Computed values

formula; space group; method; result
CdMgSSe; R3m; r²SCAN; calculated lowest direct bandgap 1.947 eV
ordered Sn0.1Si0.4Ge0.5; Imm2; GGA-PBE; volume per atom 23.9 Å³/atom